First-principles data

The reaction C6H15Si* + H2 → C6H16Si + H* at a full inhibitor layer of butyl(dimethylamino)dimethylsilane (bound by SiMe2(nBu)(NMe2) + H* → SiC6H15* + C2H7N; 2.1 per nm²) on a-SiO2 with a surface OH coverage of 4.1 per nm² (1.45 nm² supercell, gas pressure 10 Pa) was studied in transition-state theory on optB88-vdW//r2SCAN+rVV10 (remark: r2SCAN+rVV10 missed its lab check on layers' densities and losses; one patch of a glass that a learned potential made; the slab has a lower form), where its log10 of the net turnover frequency in s⁻¹ at 150 °C, neglecting competing reactions equals -27.7, its log10 of the net turnover frequency in s⁻¹ at 250 °C, neglecting competing reactions equals -22.0, its log10 of the net turnover frequency in s⁻¹ at 350 °C, neglecting competing reactions equals -18.1 and its log10 of the net turnover frequency in s⁻¹ at 450 °C, neglecting competing reactions equals -15.3.
The reaction Ru(PhEt)(Et-chd·H)* + H2 → RuH(PhEt)(Et-chd·H)* + H* (with that H on an atom that held the fragment) on O-Ru(PhEt)(Et-chd·H)* on a-HfO2 (6.7 OH per nm²), formed by reaction of Ru(PhEt)(Et-chd) with O-H* (1.19 nm² supercell, gas pressure 10 Pa) was studied in transition-state theory on rev-vdW-DF2//r2SCAN+rVV10 (remark: not checked against measurements; a lower path may exist; one patch of a glass that a learned potential made; the precursor's own reaction is doubtful; the product can fall back, so it assumes a further step that takes 1 s; with estimated vibrations), where its log10 of the net turnover frequency in s⁻¹ at 150 °C, neglecting competing reactions equals -23.9, its log10 of the net turnover frequency in s⁻¹ at 250 °C, neglecting competing reactions equals -21.4, its log10 of the net turnover frequency in s⁻¹ at 350 °C, neglecting competing reactions equals -19.6 and its log10 of the net turnover frequency in s⁻¹ at 450 °C, neglecting competing reactions equals -18.4.